Calculated properties

formula, case, theory, remark, result
sublimation 1/2 Cu2(C10H19N2)2(s) → CuC10H19N2(g) (C10H19N2 has SMILES CC(C)(C)N=C1CCC(C)(C)[N-]1), "molecular solid, P21/c, 2 f.u. per primitive cell", rev-vdW-DF2, this method missed its lab check on differences between like compounds, ZPE correction to the sublimation energy -7.0 kJ/mol
bare (100) face of TiN, "reaction AlHMe2 → AlMe2* + H* (AlHMe2 = hydridodimethylaluminium), 1.16 nm² surface unit cell, gas-phase pressure of 10 Pa", transition-state theory on rev-vdW-DF2//r2SCAN+rVV10, "this method missed its lab check on sticking probabilities; a structure isn't fully relaxed; the product can fall back, so it assumes a further step that takes 1 s; with estimated vibrations", "log10(r_net / s⁻¹) per site at 150 °C, competing reactions neglected -17.2; log10(r_net / s⁻¹) per site at 250 °C, competing reactions neglected -14.1; log10(r_net / s⁻¹) per site at 350 °C, competing reactions neglected -11.9; log10(r_net / s⁻¹) per site at 450 °C, competing reactions neglected -10.7"